Al6Ni3PtCo2 in P2/m; r²SCAN+rVV10 (remark: doubtful: it includes the strain energy of another functional's geometry); E_form: -0.68 eV atom⁻¹
ZnPd2V in P4/mmm; r²SCAN+D3(BJ); E_form: -0.39 eV atom⁻¹
Fe4CoSi in P4/mmm; PBEsol; E_form: -0.21 eV atom⁻¹
ZrHfAg2Sc2S8 in C2/m; WC (remark: doubtful: it includes the strain energy of another functional's geometry); E_form: -1.44 eV atom⁻¹
PtSnTaS6 in Cm, two-dimensional crystal, layer count 1; HSE06 (remark: doubtful: it includes the strain energy of another functional's geometry); E_form: -0.61 eV atom⁻¹
RaCaScSbO6 in F-43m; HSE06; E_form: -2.69 eV atom⁻¹
Ru3Ni3Co2Ge2Si6 in P1; PBEsol; E_form: -0.57 eV atom⁻¹
AuCaBa2 in R3m; PBEsol; E_form: -0.32 eV atom⁻¹
Sn2SrTe3 in C2/m; PBEsol (remark: doubtful: it relaxed to a cell whose proportions differ from the given one's by over 8%); E_form: -0.74 eV atom⁻¹
Sc4SbTe2S2 in C2/m; LDA (remark: doubtful: it includes the strain energy of another functional's geometry); E_form: -1.57 eV atom⁻¹
BiIrBa2O6 in P-1; MACE-MPA-0 (machine-learned potential); E_form: -1.87 eV atom⁻¹
ordered V3Te1.5Se0.5 in Amm2; vdW-DF3-opt2 (remark: doubtful: it includes the strain energy of another functional's geometry); E_form: -0.28 eV atom⁻¹
AlSr2O4 in I4/mmm; BLYP (remark: doubtful: it includes the strain energy of another functional's geometry); E_form: -2.89 eV atom⁻¹
Fe2PtRe in C2/m; PET-OMat-S (machine-learned potential) (remark: not the ground state); E_form: 0.00 eV atom⁻¹
In2Ag2Te3Se in Pc; r2SCAN; E_form: -0.41 eV atom⁻¹
Pt2MoSe4STe in P1; r²SCAN+rVV10; E_form: -0.37 eV atom⁻¹
TlNiO3 (thallium nickelate) in Pnma; r2SCAN; E_form: -0.89 eV atom⁻¹
Au4SiO4 in P42/n; WC (remark: doubtful: it includes the strain energy of another functional's geometry); E_form: -0.72 eV atom⁻¹
Cu2AgSn3Sb3 in R3; r²SCAN+rVV10; E_form: 0.12 eV atom⁻¹
Al2In3NP4 in Cm; MACE-MPA-0+D3(BJ) (machine-learned potential); E_form: -0.31 eV atom⁻¹
Sn3Ga4Co6Ge in C2; PET-OMat-S (machine-learned potential); E_form: -0.12 eV atom⁻¹
W5V3 in Im-3m; RPA@r²SCAN; E_form: -0.06 eV atom⁻¹
SnCd3Se4 in I-42m; WC (remark: doubtful: it includes the strain energy of another functional's geometry); E_form: -0.43 eV atom⁻¹
Zn4HgS3Te2 in Cm; PET-OMat-S (machine-learned potential); E_form: -0.53 eV atom⁻¹
InAuRh2 in P4/mmm; r2SCAN; E_form: -0.17 eV atom⁻¹
V4Cr3Mo2 in Cm; SevenNet-l3i5 (machine-learned potential); E_form: -0.09 eV atom⁻¹
Al6Ni2Rh3Pt in I4mm; PBEsol; E_form: -0.92 eV atom⁻¹
WTi2Si2C5 in R3m; vdW-DF-cx (remark: doubtful: it includes the strain energy of another functional's geometry); E_form: 0.02 eV atom⁻¹
PtCoFeMn in P4mm; PET-OMat-S (machine-learned potential); E_form: -0.03 eV atom⁻¹
RbKLiAs in P21/m; vdW-DF (remark: doubtful: it includes the strain energy of another functional's geometry); E_form: -0.60 eV atom⁻¹
Pt7Rh4Ru in P-3m1; HSE06; E_form: 0.02 eV atom⁻¹
ordered PuAs0.25P0.75 in Pm-3m; PBEsol; E_form: -1.27 eV atom⁻¹